orthorhombic PdNiGe2 (#31), (1 0 0) surface plane, 7.0-Å-thick slab by DFT-PBEsol → mean nearest-neighbour (NN) spacing 2.366 Å, film thickness (nucleus to nucleus) 5.234 Å, shortest interatomic distance d_min 2.290 Å
monoclinic ordered Hf0.5Ti0.5S2 (#7) by DFT-PBE → shear sound speed (polycrystalline) 2.796 km/s, elastic Debye temperature θD 350.0 K
orthorhombic ScTaGa2As2 (#22), (1 1 0) surface plane, 6.6-Å-thick slab by DFT-PBEsol → mean nearest-neighbour (NN) spacing 2.589 Å, film thickness (nucleus to nucleus) 6.974 Å, shortest interatomic distance d_min 2.497 Å
CdZnO2 (P3m1) by DFT-HSE06 → calculated minimum direct band gap 1.432 eV
monoclinic ordered In0.5Al0.5Sb (#5) by DFT-PBEsol → cell parameter a 6.342 Å, unit-cell edge length b 6.329 Å, unit cell dimension c 6.345 Å, crystal density 5.025 g/cc, mean nearest-neighbour (NN) spacing 2.716 Å, average distance from Al to its 4 nearest neighbors 2.687 Å
hexagonal AuScO2 (#194), (10-10) surface plane, 8.4-Å-thick slab by WC (remark: doubtful: it includes the strain energy of another functional's geometry) → E_surf 0.9 J/m2
rhombohedral LiYNCl (#160), (11-20) surface plane, 3.5-Å-thick slab by DFT-PBEsol → electron affinity (EA) 1.6 eV
trigonal BaCa2Sb2 (#164), (11-20) surface plane, 5.1-Å-thick slab by DFT (LDA) → calculated minimum direct band gap 1.373 eV
rock-salt LiH, (1 1 0) surface plane, 12.6-Å-thick slab by PBE+D4 → calculated minimum direct band gap 3.083 eV
monoclinic GeSi2N4 (#11), (0 1 0) surface plane, 4.5-Å-thick slab by HSE06@PBE → VBM depth below vacuum 6.8 eV
marcasite FeTe2, (0 1 0) surface plane, 12.3-Å-thick slab by DFT-PBEsol → mean nearest-neighbour (NN) spacing 2.498 Å, film thickness (nucleus to nucleus) 11.36 Å, shortest interatomic distance d_min 2.447 Å
trigonal ordered In0.5Ga0.5N (#156), P dopant on a N site (P_{N}) (site 2 of 6), 1 of 18 replaced by DFT-PBE → energy of substitution 1.6 eV